DFT results

Within r2SCAN, a (100)-oriented surface of cubic titanium(II) oxide (TiO) (space group Fm-3m, #225) (remark: perhaps lowered by a distortion) is found to have a surface energy γ of 0.89 J/m^2. orthorhombic In1 Nb3 O9 (space group Pmc21, #26) was studied in HSE06, with a core hole, where its maximum O 1s XPS binding-energy difference ΔBE between sites (HSE06) equals 0.66 eV. Within Boltzmann equation in r2SCAN+U, monoclinic O6 Sc1 V2 (space group Cm, #8) (remark: without scattering by spins) is found to have a κ_L,max/κ_L,min at 300 K from the r²SCAN+U phonon BTE of 2.35, a r2SCAN+U BTE phonon thermal conductivity κ_ph in the direction of poorest heat conduction at 300 K of 1.52 W/(m·K) and a r2SCAN+U direction-averaged lattice thermal conductivity κ_L at 300 K of 2.86 W/(m·K). A (001)-oriented surface of monoclinic Li3 O16 Sc1 Ti5 Zn3 (space group P21, #4) was studied in r2SCAN (remark: may be polar), where its surface energy γ equals 1.40 J/m^2. hP12-tungsten diboride was studied in r2SCAN, where its D_calc equals 12.46 g/cm3, its formation energy ΔE_cp relative to the most competing phases equals 37 meV atom⁻¹, its cohesive energy (E_coh) equals 7.10 eV atom⁻¹ and its electronic DOS g(E_F) equals 0.25 per eV per atom. When WB2 (hexagonal) is measured, the density is 12.75 g/cm³. Within phonons alone in PBEsol, with the spins held in order, at 300 K, FeNi7 (space group Fm-3m) is found to have an electron MFP for e-ph scattering ℓ_e-ph(300 K) of 66.4 nm and an intrinsic (phonon-limited) resistivity ρ at 300 K of 2.03 uOhm cm. Within r2SCAN, a (110)-oriented surface of tetragonal Ru1 Zr4 (space group I4/m, #87) is found to have a workfunction of 3.59 eV. Within r2SCAN, monoclinic Mg5 O6 Sr1 (space group C2/m, #12) is found to have an incompressibility of 142 GPa.